Simulation summary

With LAK ΔSCF on r2SCAN geometries, we obtain for a Zn atom (with a share of the trapped electrons; neighbours O at 1.95, 2.00 and 2.14 Å; nearest metal Zn at 2.48 Å; 3.54 Å from the defect) at interstitial H (charge -1; as a hydroxyl; nearest metals Zn at 2.3 Å, In at 2.4 Å, Zn at 2.4 Å, Zn at 2.5 Å and Zn at 2.8 Å) in InGaZnO₄ in the amorphous phase (remark: not checked against measurements; a learned potential made the glass; it may ionize in a larger cell; metals trap two of the electrons, and in HSE06 such forms are almost never as stable as charge +1; includes a lasting rearrangement of the glass; without the cell's charged background, about 0.2 eV higher per unit of positive charge) a Zn 2p core-level binding energy shift relative to the Zn average in the defect-free film of -0.72 eV.